{"formula": "PdAu2AgCu2Sn2", "sg": "Pm", "xc": "PBE", "Pd–neighbour distance averaged over the 12 closest atoms [Å]": 2.917, "Au–neighbour distance averaged over the 12 closest atoms [Å]": 2.918}
{"formula": "Ag10NiPdSn4", "sg": "Fmm2", "xc": "PBEsol", "Pd–neighbour distance averaged over the 12 closest atoms [Å]": 2.914}